Pb$_{3}$ZrSr$_{4}$O$_{12}$ (P-1, #2), +1.6% biaxial strain parallel to (010), zero out-of-plane strain by LDA → computed min. direct gap 1.218 eV
ZnMg$_{3}$Se$_{4}$ (P-43m, #215) by r2SCAN → computed min. direct gap 2.808 eV
CdZnMg$_{2}$Te$_{4}$ (Pm, #6), (001)-plane biaxial strain: +2.4% by B1WC → computed min. direct gap 2.108 eV
RbC$_{2}$N$_{2}$Br (C2/m, #12), at the lattice parameters of KC$_{2}$N$_{2}$Br by HSE06 (remark: doubtful: the cell isn't fully relaxed) → computed min. direct gap 7.002 eV
SiS2 (P42/nmc), on the lattice of GeS2 by HSE06+D3(BJ) → computed min. direct gap 2.896 eV
Hf$_{2}$ZrS$_{2}$Se$_{4}$ (C2, #5) by HSE06 → computed min. direct gap 1.991 eV, harmonic average of the effective mass of holes over crystal directions 0.594 m0
CaNaAt$_{3}$ (P6$_{3}$/mmc, #194), under 1 GPa pressure by r2SCAN → computed min. direct gap 2.163 eV
VNbO$_{5}$ (Ama2, #40), (001)-plane biaxial strain: +1.2% by HSE06 → computed min. direct gap 3.470 eV
InAl2B2N5 (Imm2), +3% uniaxial strain along [001], other dimensions held by r2SCAN → computed min. direct gap 2.410 eV
Ag$_{2}$CaS$_{2}$ (P-3m1, #164) by r2SCAN → computed min. direct gap 1.263 eV
Cd6SeS3Te2 (C2), +3.6% shear strain between [100] and [010] by HSE06 → computed min. direct gap 1.369 eV, energy relative to the unstrained structure 2.672 meV/atom, shear stress τ 0.819 GPa
SnGe$_{5}$Si$_{2}$ (Cmm2, #35) by HISS+SOC → computed min. direct gap 0.793 eV